Computed values

At the ωB97X-D3(BJ) level, gaseous PdF(hfac)⁻ (doublet, anion of: fluoro(hexafluoroacetylacetonato)palladium) shows a distance from the palladium centre to a ligand fluorine atom of 2.008 Å, a shortest distance from the central palladium atom to a ligand oxygen atom of 2.125 Å, a longest Pd–O distance from the central atom to a ligand of 2.349 Å, a θ_min(F–Pd–O) of 106 °, a maximum F-Pd-O angle of 169 ° and an oxygen–palladium–oxygen angle of 85 °.